Computed values

Compound  System  Theory  Remark  Result
As₂Se₃ (amorphous)  reaction Se-Se + H2O → Se-OH + H-Se of one molecule with one Se-Se bond, at the bond with the lowest transition state found  r2SCAN on r2SCAN+rVV10 geometries  barely checked against measurements; a learned potential made the glass; probably about 0.2 eV too low, to judge by coupled cluster on molecules  barrier height from the molecule's lowest-energy configuration adjacent to the bond 1.37 eV
Zr-doped GaN (P63mc, 2.78% of Ga sites substituted, 1.2×10²¹ cm⁻³)  periodic array of neutral dopants, at the undoped r2SCAN lattice, no spin-orbit coupling  HSE06 on r2SCAN geometries  not checked against measurements  number of free electrons per dopant atom 1; theoretical host bandgap before doping 3.199 eV
reaction Pt(acac)2(g) + 5 H2(g) → Pt(s) + 4 CO(g) + 6 CH4(g)  acac: acetylacetonate  optB88-vdW//rev-vdW-DF2  this method missed its lab check, putting depositions too far uphill  ΔE_elec of reaction -1.38 eV; reaction free energy at 200 °C with each gas at 1 bar -4.49 eV; reaction free energy at 300 °C with each gas at 1 bar -5.19 eV; reaction free energy at 400 °C with each gas at 1 bar -5.86 eV
uncovered (-111) face of HfO₂ in the monoclinic phase  one impact of a neutral 25 eV Ar atom, incident at 55° from the normal, on a line that passes 1.80 Å from Hf 1.2 Å below the top and 1.58 Å from O 0.4 Å below the top, slab at 0 K  r2SCAN molecular dynamics  not checked against measurements; one trajectory, not a mean  kinetic energy of the reflected argon atom 6.46 eV; fraction of incident energy retained by the reflected Ar 25.8 %; off-normal exit angle of the reflected Ar projectile 49 deg; scattering angle of reflected Ar relative to the incident direction 82 deg